Simulation summary

Compound; Space group; Case; Method; Remark; Result
MoTaS2Se2; P3m1; neutral S-on-Ta antisite, 24-atom cell, from the pure elements; MACE-MPA-0 (machine-learned potential); doubtful: it includes the strain energy of another functional's geometry; E_form 4.8 eV
LaSb; -; (001)-cut slab, thickness of about 13 Å, with substitution of the outermost La by Lu; HSE; -; E_vac − E_F 4.6 eV
Ni₃Ru₂Si₁₀; Immm, orthorhombic; -; PET-OMat-S (machine-learned potential); -; K_0 155 GPa
NiPdSi₂; P2₁, monoclinic; (100) facet, film 9.0 angstroms in thickness; DFT-LDA; -; E_surf 1.4 J m⁻²